Calculated properties

PET-MAD-S 1.6 (machine-learned potential) gives RhSn2 in Cmce (-2% uniaxial strain along [100]) a strain energy per atom of 3.384 meV atom⁻¹ and a uniaxial stress (tension positive) of -2.715 GPa.
MEAM (force field) gives Ir (+3% biaxial strain in the (110) plane) a strain energy per atom of 57.76 meV atom⁻¹ and a mean in-plane stress σ∥ (positive = tensile) of 20.66 GPa.
DFT (r2SCAN) predicts that ordered Mg₀.₅Zn₀.₅S₀.₈₇₅Se₀.₁₂₅ in P3m1, No. 156 (+3% biaxial strain in the (10-10) plane) has a strain energy per atom of 12.98 meV atom⁻¹ and a mean in-plane stress σ∥ (positive = tensile) of 3.233 GPa.
PET-OMat-S (machine-learned potential) predicts that SrCoPdO₆ in P3̄1m, No. 162 (+2% uniaxial strain along [0001]) has a strain energy per atom of 1.306 meV atom⁻¹ and a uniaxial stress (tension positive) of 1.656 GPa.